crystal	system	method	remark	result
gas-phase reaction AsH2(OSiMe3) → AsH + SiMe3(OH)	-	CCSD(T)//PBE0-D3(BJ)	not checked against measurements	ΔH_rxn at 298 K 128.1 kJ/mol
gas-phase reaction CH3CH(CH3)NCHCHO → CH3CHCH2 + NHCHCHO	-	ωB97M-V//PBE0-D3(BJ)	not checked against measurements	ΔrH(298 K) 95.3 kJ/mol
gas-phase reaction SeH(NHtBu) → SeH(NH2) + Me2C=CH2	-	PBE0-D3(BJ)	not checked against measurements	ΔH_rxn at 298 K 80.9 kJ/mol; molar reaction entropy Δ_rS_m at 298 K and 1 bar 173 J/(mol K)
gas-phase reaction SiMe3(NMe2) + H2O → SiMe2(NMe2)(OH) + CH4	-	CCSD(T)//PBE0-D3(BJ)	-	ΔH_rxn at 298 K -113.5 kJ/mol
vapor-phase SiF₂ insertion into a bond of ScCl₃ producing Sc(SiClF₂)Cl₂	-	PBE0-D3(BJ)//ωB97X-D3(BJ)	the same calculation in ωB97M-V missed its lab check on transition metals' reaction enthalpies; the bond is only partly broken in the product	ΔrH(298 K) -85.4 kJ/mol
gas-phase reaction Ru(C2H5)Cp(CO)2 + C6H5OH → Ru(OC6H5)(C2H5)(CO)2 + CpH	second reactant: a molecular model of a phenolic hydroxyl; surface modeled: an oxidised carbon mask, or a resist	PBE0-D3(BJ)//ωB97X-D3(BJ)	not checked against measurements; the new group bends back onto the metal, which a surface may not allow	ΔrH(298 K) 142.5 kJ/mol
gas-phase reaction Ti(CH3CH(CH3)O)4 → Ti(CH3CH(CH3)O)3(CH3) + CH3CHO	-	ωB97M(2)//PBE0-D3(BJ)	not checked against measurements	ΔrH(298 K) 194.0 kJ/mol
the gas-phase reaction MoHI3 → MoI2 + HI	-	ωB97M(2)//PBE0-D3(BJ)	not checked against measurements	ΔH_rxn at 298 K 203.9 kJ/mol
gas-phase silylation reaction AlCl₃ + SiHCl₃ → Al(SiCl₃)Cl₂ + HCl	-	PW6B95-D3(BJ)//ωB97X-D3(BJ)	not checked against measurements	ΔrH(298 K) 140.8 kJ/mol
gas-phase reaction Ta(NMe2)5 + H2O → Ta(NMe2)4(OH) + HNMe2	-	ωB97M-V//PBE0-D3(BJ)	not checked against measurements	ΔH_rxn at 298 K -48.4 kJ/mol; G(products) − G(reactants) at 298 K and 1 bar -61 kJ/mol; G(products) − G(reactants) at 500 K and 1 bar -69 kJ/mol; G(products) − G(reactants) at 700 K and 1 bar -76 kJ/mol
gas-phase reaction SiH3N(C(CH3)(NCH(CH3)2))(CH(CH3)2) → CH3CH(CH3)NC(CH3)NC(CH3)CH3 + SiH4	-	PBE0-D3(BJ)	not checked against measurements	ΔrH(298 K) 139.4 kJ/mol; ΔrS at 298 K, 1 bar 167 J/(mol K)
the gas-phase reaction Ge(NMe2)4 → GeH(NMe2)3 + MeN=CH2	-	PBE0-D3(BJ)	not checked against measurements	ΔH_rxn at 298 K 120.7 kJ/mol; molar reaction entropy Δ_rS_m at 298 K and 1 bar 193 J/(mol K)